Calculated properties

Calculations on an O atom (bonded to 2 In and 1 Zn; 2.02 Å from the defect) at interstitial H (charge +1; as a hydroxyl; nearest metals Zn at 2.4 Å, Zn at 2.4 Å, Zn at 2.4 Å, Ga at 2.4 Å and In at 2.7 Å) in InGaZnO$_{4}$ (amorphous, low density, 5.53 g/cm³) with r2SCAN meta-GGA (remark: not checked against measurements; a learned potential made the glass; without the cell's charged background, about 0.2 eV higher per unit of positive charge; with the core hole its sign may differ) yield an initial-state oxygen 1s core-electron binding energy minus its mean value in the film without defects of -0.23 eV and an initial-state oxygen 1s core-electron binding energy minus that of the same atom without the defect of 0.26 eV.